Calculated properties

Within DFT-r2SCAN, orthorhombic intermetallic FeCo₃Pt₂ [Cmmm] is found to have a calculated density of 13.43 g/cm3, an energy above the lowest-energy combination of other phases of 65 meV atom⁻¹, a cohesive energy per atom of 5.18 eV/atom and a DOS(EF) of 0.64 per eV per atom.
YThCu6Be4 [P6/mmm] was studied in DFT-r2SCAN, where its calculated density equals 7.48 g/cm3, its energy above the lowest-energy combination of other phases equals 36 meV atom⁻¹, its cohesive energy per atom equals 4.20 eV/atom and its DOS(EF) equals 0.44 per eV per atom.
rhombohedral cobalt aluminum telluride (CoAlTe₃) [R3m] was studied in r2SCAN+rVV10, where its calculated density equals 5.91 g/cm3, its energy above the lowest-energy combination of other phases equals 103 meV atom⁻¹ and its cohesive energy per atom equals 3.50 eV/atom.
Y2BeS4 [Pnma] was studied in DFT-r2SCAN, where its calculated density equals 3.29 g/cm3, its energy above the lowest-energy combination of other phases equals 37 meV atom⁻¹ and its cohesive energy per atom equals 5.44 eV/atom.
trigonal vanadium oxide (V₂O₅) [P3̄m1] (ISPIN = 1) was studied in DFT-r2SCAN, where its calculated density equals 2.25 g/cm3 and its cohesive energy per atom equals 5.78 eV/atom. In the lab, V2O5 (Pmmn) shows a cohesive energy of 5.6292 eV per atom (0 K). In the lab, V2O5 (orthorhombic, Pmmn) shows a density of 3.36 g/cm³.
Within DFT-r2SCAN, Na4Mg4CoBi3 [C2/m] is found to have a calculated density of 4.36 g/cm3, an energy above the lowest-energy combination of other phases of 215 meV atom⁻¹, a cohesive energy per atom of 2.10 eV/atom and a DOS(EF) of 0.19 per eV per atom.
KZr2AsN2 [P-3m1] was studied in DFT-r2SCAN, where its calculated density equals 5.22 g/cm3, its energy above the lowest-energy combination of other phases equals 234 meV atom⁻¹, its cohesive energy per atom equals 5.38 eV/atom and its DOS(EF) equals 0.10 per eV per atom.
Within DFT-r2SCAN, Cs2CeO3 [Cmc21] is found to have a calculated density of 5.22 g/cm3, an energy above the lowest-energy combination of other phases of -37 meV atom⁻¹ and a cohesive energy per atom of 4.83 eV/atom.
monoclinic Cd₆Si₂As₅Cl₅ [C2] was studied in DFT-r2SCAN, where its calculated density equals 4.62 g/cm3, its energy above the lowest-energy combination of other phases equals 26 meV atom⁻¹ and its cohesive energy per atom equals 2.70 eV/atom.
Within DFT-r2SCAN, monoclinic BeAl₄B₂O₁₀ [Pc] is found to have a calculated density of 3.56 g/cm3, an energy above the lowest-energy combination of other phases of 69 meV atom⁻¹ and a cohesive energy per atom of 6.47 eV/atom.
Within DFT-r2SCAN, hexagonal intermetallic ZrPt₃ [P6₃/mmc] is found to have a calculated density of 17.24 g/cm3, a cohesive energy per atom of 6.78 eV/atom and a DOS(EF) of 0.178 per eV per atom.
monoclinic intermetallic Ba₂PdSn [P2₁/m] was studied in DFT-r2SCAN, where its calculated density equals 5.74 g/cm3, its cohesive energy per atom equals 3.59 eV/atom and its DOS(EF) equals 0.146 per eV per atom.
tetragonal Ni₅SbTe₂ [I4/mmm] was studied in r2SCAN+rVV10, where its calculated density equals 8.25 g/cm3, its energy above the lowest-energy combination of other phases equals -9 meV atom⁻¹, its cohesive energy per atom equals 4.20 eV/atom and its DOS(EF) equals 0.64 per eV per atom.
triclinic VMoAs₂₂Te₁₂Se₂₄ [P1] was studied in r2SCAN+rVV10, where its calculated density equals 5.59 g/cm3, its energy above the lowest-energy combination of other phases equals 24 meV atom⁻¹ and its cohesive energy per atom equals 3.02 eV/atom.
Within DFT-r2SCAN, triclinic Ba₁₈Y₁₁BiMo₆O₅₄ [P1̄] is found to have a calculated density of 6.07 g/cm3, an energy above the lowest-energy combination of other phases of 24 meV atom⁻¹ and a cohesive energy per atom of 6.11 eV/atom.
Within DFT-r2SCAN, monoclinic Si₁₉C₂₁ [C2] is found to have a calculated density of 3.23 g/cm3 and a cohesive energy per atom of 6.42 eV/atom.
Within DFT-r2SCAN, trigonal NaHf₆TaC₆Bi₂ [P3̄m1] is found to have a calculated density of 11.98 g/cm3, an energy above the lowest-energy combination of other phases of 62 meV atom⁻¹, a cohesive energy per atom of 6.95 eV/atom and a DOS(EF) of 0.27 per eV per atom.
Within DFT-r2SCAN, tetragonal Sr₂TiGeO₆ [P4/mmm] is found to have a calculated density of 5.67 g/cm3, an energy above the lowest-energy combination of other phases of 38 meV atom⁻¹ and a cohesive energy per atom of 5.87 eV/atom.
Within r2SCAN+rVV10, trigonal KCa₄Hg₂GaC₁₆ [P3̄m1] is found to have a calculated density of 3.91 g/cm3, an energy above the lowest-energy combination of other phases of 63 meV atom⁻¹, a cohesive energy per atom of 5.88 eV/atom and a DOS(EF) of 0.26 per eV per atom.
Within optB86b-vdW, triclinic Bi₅HgO₅(NO₃)₄F₃ [P1] is found to have a calculated density of 6.83 g/cm3 and an energy above the lowest-energy combination of other phases of 48 meV atom⁻¹.
Ag2ZrSiO5 [Pnma] (no spin) was studied in DFT-r2SCAN, where its calculated density equals 6.00 g/cm3 and its cohesive energy per atom equals 5.63 eV/atom.
rhombohedral rubidium scandium sulfide (Rb₇Sc₁₅S₁₈) [R3̄] was studied in r2SCAN+rVV10, where its calculated density equals 2.63 g/cm3, its energy above the lowest-energy combination of other phases equals 57 meV atom⁻¹, its cohesive energy per atom equals 4.96 eV/atom and its DOS(EF) equals 0.46 per eV per atom.
tetragonal intermetallic Hf₁₄Os₂₀Ga₁₁ [I4/m] was studied in DFT-r2SCAN, where its calculated density equals 16.38 g/cm3, its energy above the lowest-energy combination of other phases equals 6 meV atom⁻¹, its cohesive energy per atom equals 6.85 eV/atom and its DOS(EF) equals 0.09 per eV per atom.
orthorhombic Cu₂WTe₂Se₂ [Fmm2] was studied in DFT-r2SCAN, where its calculated density equals 6.34 g/cm3, its energy above the lowest-energy combination of other phases equals 69 meV atom⁻¹ and its cohesive energy per atom equals 3.87 eV/atom.
tetragonal cesium thorium cobalt germanide (CsThCo₄Ge₄) [P4/mmm] was studied in DFT-r2SCAN, where its calculated density equals 7.22 g/cm3, its energy above the lowest-energy combination of other phases equals 110 meV atom⁻¹, its cohesive energy per atom equals 4.35 eV/atom and its DOS(EF) equals 0.37 per eV per atom.
Within DFT-r2SCAN, orthorhombic RhBO₃ [Pnma] is found to have a calculated density of 5.75 g/cm3, an energy above the lowest-energy combination of other phases of 75 meV atom⁻¹ and a cohesive energy per atom of 5.71 eV/atom.
trigonal hafnium tin boride (HfSnB) [P3̄m1] was studied in DFT-r2SCAN, where its calculated density equals 10.45 g/cm3, its energy above the lowest-energy combination of other phases equals 112 meV atom⁻¹, its cohesive energy per atom equals 5.83 eV/atom and its DOS(EF) equals 0.27 per eV per atom.
Within DFT-PBEsol, NaGaSi2Te6 [I4/mcm] is found to have a calculated density of 4.72 g/cm3, an energy above the lowest-energy combination of other phases of 27 meV atom⁻¹ and a DOS(EF) of 0.05 per eV per atom.
Within DFT-r2SCAN, rhombohedral intermetallic Ti₂MnCo₃ [R3̄m] is found to have a calculated density of 7.03 g/cm3, an energy above the lowest-energy combination of other phases of 153 meV atom⁻¹, a cohesive energy per atom of 4.69 eV/atom and a DOS(EF) of 0.86 per eV per atom.
Within DFT-r2SCAN, rhombohedral silver niobium oxide (Ag₇Nb₈O₂₄) [R3] is found to have a calculated density of 6.47 g/cm3, an energy above the lowest-energy combination of other phases of 22 meV atom⁻¹, a cohesive energy per atom of 5.70 eV/atom and a DOS(EF) of 0.31 per eV per atom.
tetragonal intermetallic Ta₄Rh₉Pt₇ [P4/mmm] was studied in DFT-r2SCAN, where its calculated density equals 16.90 g/cm3, its energy above the lowest-energy combination of other phases equals 24 meV atom⁻¹, its cohesive energy per atom equals 6.61 eV/atom and its DOS(EF) equals 0.83 per eV per atom.
BaSrGeSi3 [Pnma] was studied in DFT-r2SCAN, where its calculated density equals 3.81 g/cm3, its energy above the lowest-energy combination of other phases equals 5 meV atom⁻¹ and its cohesive energy per atom equals 4.10 eV/atom.